ordered AlTe₀.₂₅S₀.₇₅ (Cm, #8)
functional: HSE06+D3(BJ)
bulk modulus: 34 GPa

YScCu2O2Se2 (P4mm)
functional: PBEsol
bulk modulus: 96 GPa

In₄SbN₃ (Pm3̄m, #221)
functional: r²SCAN
density: 7.489 g/cm³
mean distance to the nearest neighbour: 2.585 Å
lattice constant a: 5.169 Å
mean distance from the N site to its 6 nearest neighbours: 2.585 Å

Cu₂AuIn intermetallic (P4/mmm, #123)
functional: r²SCAN
volume: 15 Å³/atom

NbNi₂ intermetallic (Fd3̄m, #227)
functional: OFR2
calculated band gap: 0.0 eV

Al2BP3 (I-4m2)
functional: r²SCAN
bulk modulus: 107 GPa

Mn₂Fe₂Ni intermetallic (I4mm, #107), -0.5% [001] uniaxial strain
functional: r2SCAN+rVV10
calculated band gap: 0.0 eV

Zr₂Sn intermetallic (I4/mmm, #139)
functional: RPA@PBEsol
remark: doubtful: it includes the strain energy of another functional's geometry
formation energy: -0.5 eV/atom

B₄PBiSb₂ (R3m, #160)
functional: LDA
calculated band gap: 0.3 eV

ordered Ge₀.₅Si₀.₅O₂ (Cmmm, #65), (001) biaxial strain, ε = +2%
functional: rigid-ion Morse (force field)
energy relative to the unstrained cell: 9.562 meV/atom
mean in-plane stress, positive in tension: 8.089 GPa

AlSiP (R3m, #160), (112̄0) biaxial strain, ε = +2.25%
functional: LDA
energy relative to the unstrained cell: 11.73 meV/atom
mean in-plane stress, positive in tension: 4.038 GPa

tungsten aluminum selenide (WAlSe₄) (C2/m, #12)
functional: PBEsol
volume: 21 Å³/atom

In₂Si₂S₃O₃ (P1, #1), uniaxial [001] strain of +2%, laterally clamped
functional: r²SCAN
energy relative to the unstrained cell: 2.624 meV/atom
uniaxial stress, positive in tension: 2.404 GPa

AgPt3 (Pmmm)
functional: HSE12s
density of states within about 0.2 eV of the Fermi level: 0.800 states/eV per atom
mean Fermi velocity: 4.505 10⁵ m/s

ScIrGa2 (Cmcm), +3% uniaxial strain along [010]
functional: r²SCAN
density of states within about 0.2 eV of the Fermi level: 0.572 states/eV per atom
energy relative to the unstrained cell: 6.272 meV/atom
uniaxial stress, positive in tension: 3.899 GPa

MgB₂SeS₃ (Cm, #8)
functional: HSE06
calculated band gap: 2.8 eV

potassium gold oxide (KAuO) (I4/mmm, #139)
functional: r2SCAN+rVV10
formation energy: -0.9 eV/atom

CaY2SnO6 (R3), +4.5% biaxial strain in the (10-10) plane, other dimensions held
functional: B3PW91
calculated smallest direct gap: 5.156 eV

ordered Ga₁.₅Al₀.₅NP (Cm, #8), -0.75% [010] uniaxial strain
functional: r²SCAN
lowest optical phonon at the zone centre (negative if imaginary): 87.26 cm⁻¹

potassium yttrium lutetium telluride (K₃YLu₂Te₆) (C2/m, #12)
functional: r2SCAN+rVV10
volume: 34 Å³/atom

YNaAs₂O₇ (C2, #5)
functional: HSE06
calculated smallest direct gap: 5.883 eV

TiFeNiAl (F-43m)
functional: HSE06
remark: doubtful
calculated band gap: 0.0 eV

Sr2SnO4 (Cmce), at 10 GPa
functional: r²SCAN
volume: 14 Å³/atom

AgSc₄Zr intermetallic (P4/mmm, #123)
functional: PBEsol
bulk modulus: 68 GPa